Computed values

Crystal & Space group & Theory & Remark & Result \\
\hline
At2H4Li5Rb & C222 & optB88-vdW & - & hole mass (harmonic mean over directions) 1.359 m_e \\
ordered Rb0.5K1.5O & P-4m2 & LDA & - & hole mass (harmonic mean over directions) 2.825 m_e \\
KRbSe & F-43m & PBEsol+D3(BJ) & doubtful & hole mass (harmonic mean over directions) 2.556 m_e \\
Cd2HgMgS2Se2 & Pm & mBEEF & doubtful & hole mass (harmonic mean over directions) 0.366 m_e \\
Br3ClNa2Pd & Amm2 & BLYP & doubtful & hole mass (harmonic mean over directions) 2.644 m_e \\
Cs2ZnPbCl6 & Fm-3m & r2SCAN & - & hole mass (harmonic mean over directions) 0.660 m_e \\
GeO4Zr & Cmmm & r2SCAN & - & hole mass (harmonic mean over directions) 1.716 m_e \\
LiNaPbSe4Zn & Pc & r2SCAN & - & hole mass (harmonic mean over directions) 0.518 m_e \\
GaIn2N5Y2 & R-3m & PBEsol & - & hole mass (harmonic mean over directions) 0.654 m_e; shear modulus (Hill average) 70.64 GPa; Young's modulus (Hill average) 187.2 GPa; elastic constant C11 310.1 GPa; elastic constant C12 135.8 GPa \\
Al3GaSe8 & P1 & r2SCAN+D4 & - & hole mass (harmonic mean over directions) 1.959 m_e \\
AgAlS4Zn2 & I-42m & PBEsol & - & hole mass (harmonic mean over directions) 0.532 m_e; shear modulus (Hill average) 28.06 GPa; Young's modulus (Hill average) 75.08 GPa; elastic constant C11 100.4 GPa; elastic constant C12 65.21 GPa; elastic constant C13 65.99 GPa \\
CsNaSe & P42/mmc & mBEEF & - & hole mass (harmonic mean over directions) 2.054 m_e \\
Ag2Cs2Te4Ti & C222 & OFR2 & doubtful & hole mass (harmonic mean over directions) 0.736 m_e \\
In2N4ScY & P4mm & rSCAN & doubtful & hole mass (harmonic mean over directions) 0.751 m_e \\
F8Li5Lu & I-4m2 & PBEsol & doubtful: two programs disagree under PBEsol & hole mass (harmonic mean over directions) 5.601 m_e \\
Cl6SiTl2 & Fm-3m & PBEsol & - & hole mass (harmonic mean over directions) 0.789 m_e; shear modulus (Hill average) 9.85 GPa; Young's modulus (Hill average) 25.26 GPa; elastic constant C11 28.42 GPa; elastic constant C12 14.82 GPa \\
Br2F4Rb2Se & I4/mmm & MS2 & doubtful & hole mass (harmonic mean over directions) 0.746 m_e \\
AgF3Na2 & Immm & r2SCAN & - & hole mass (harmonic mean over directions) 2.013 m_e \\
Sr2YBiO6 & C2/m & HSE06 & doubtful & hole mass (harmonic mean over directions) 1.553 m_e \\
AuLuOSe & Cmme & HSE06 & doubtful & hole mass (harmonic mean over directions) 0.272 m_e \\
AsCa2Cl & P4/mmm & r2SCAN & - & hole mass (harmonic mean over directions) 0.203 m_e \\
Cu2S3SiTeZn & Cm & PBEsol & doubtful & hole mass (harmonic mean over directions) 0.679 m_e \\
ScAgS2 & P-421m & r2SCAN & - & hole mass (harmonic mean over directions) 0.600 m_e; highest zone-centre vibration of the computed cell 312.0 cm⁻¹ \\
RbBaAs & F-43m & r2SCAN & doubtful & hole mass (harmonic mean over directions) 1.222 m_e \\